Compound; System; Theory; Remark; I_IR per cell (E ⊥ surface) [km/mol]
OH-terminated amorphous SiO2 (4.1 OH nm⁻²); "band of the O-H stretch of hydrogen-bonded OH bonded to Si (the 2nd highest in wavenumber of 3 such; one mode per cell) at the reacting site after the step O-H* + SiMe3(NEt2) → O-SiMe2(NEt2)* + CH4, 1.5 nm² cell"; r2SCAN+rVV10; "not checked against measurements; one small patch, and a learned potential made the glass; the product may have lower forms"; 0.0